Calculated properties

r²SCAN predicts that SrAl4Sb2O12 in I4/m (at 600 kelvin) has a frequency below which heat is carried in 100 nm grains (50%) of 104 cm-1 and a frequency below which heat is carried in 100 nm grains (90%) of 376 cm-1.
r²SCAN gives Sr2MgMoO6 in I4/m (at 300 kelvin) a frequency below which heat is carried in 100 nm grains (50%) of 135 cm-1 and a frequency below which heat is carried in 100 nm grains (90%) of 378 cm-1.
r²SCAN predicts that MgAl10O16 in R3m (at 300 kelvin) has a frequency below which heat is carried in 100 nm grains (50%) of 150 cm-1 and a frequency below which heat is carried in 100 nm grains (90%) of 284 cm-1.
r²SCAN predicts that 2H-AuAlO2 in P63/mmc (at 600 K) has a frequency below which heat is carried in 100 nm grains (50%) of 155 cm-1 and a frequency below which heat is carried in 100 nm grains (90%) of 411 cm-1.
r²SCAN+rVV10 predicts that CoS in C2/m (at 300 K) has a frequency below which heat is carried in 100 nm grains (50%) of 69 cm-1 and a frequency below which heat is carried in 100 nm grains (90%) of 129 cm-1.
r²SCAN+U gives MnRuO4 in I41md (at 600 K) a frequency below which heat is carried in 100 nm grains (50%) of 130 cm-1 and a frequency below which heat is carried in 100 nm grains (90%) of 268 cm-1.
r²SCAN gives SrCa4O5 in C2/m (at 300 kelvin) a frequency below which heat is carried in 100 nm grains (50%) of 117 cm-1 and a frequency below which heat is carried in 100 nm grains (90%) of 288 cm-1.
r²SCAN predicts that Ag2CdO4 in I41/a (at 600 K) has a frequency below which heat is carried in 100 nm grains (50%) of 67 cm-1 and a frequency below which heat is carried in 100 nm grains (90%) of 254 cm-1.
r²SCAN gives Ba2CaC6O6N6 in R-3 (at 300 kelvin) a frequency below which heat is carried in 100 nm grains (50%) of 64 cm-1 and a frequency below which heat is carried in 100 nm grains (90%) of 162 cm-1.
r²SCAN predicts that LuAlO3 in Pnma (at 600 K) has a frequency below which heat is carried in 100 nm grains (50%) of 84 cm-1 and a frequency below which heat is carried in 100 nm grains (90%) of 457 cm-1.
r²SCAN predicts that IrP3O9 in P-1 (at 300 kelvin) has a frequency below which heat is carried in 100 nm grains (50%) of 72 cm-1 and a frequency below which heat is carried in 100 nm grains (90%) of 235 cm-1.
r²SCAN+U gives MnV2O6 in C2/c (at 300 kelvin) a frequency below which heat is carried in 100 nm grains (50%) of 80 cm-1 and a frequency below which heat is carried in 100 nm grains (90%) of 576 cm-1.
r²SCAN gives YMnS3 in Pnma (at 600 kelvin) a frequency below which heat is carried in 100 nm grains (50%) of 58 cm-1 and a frequency below which heat is carried in 100 nm grains (90%) of 227 cm-1.
r²SCAN gives SrTaF7 in P21/m (at 300 K) a frequency below which heat is carried in 100 nm grains (50%) of 60 cm-1 and a frequency below which heat is carried in 100 nm grains (90%) of 471 cm-1.
r²SCAN gives CuCrHfS4 in Imma (at 300 kelvin) a frequency below which heat is carried in 100 nm grains (50%) of 55 cm-1 and a frequency below which heat is carried in 100 nm grains (90%) of 183 cm-1.
r²SCAN+rVV10 predicts that HgCd3S4 in Pmn2_1 (at 300 kelvin) has a frequency below which heat is carried in 100 nm grains (50%) of 52 cm-1 and a frequency below which heat is carried in 100 nm grains (90%) of 114 cm-1.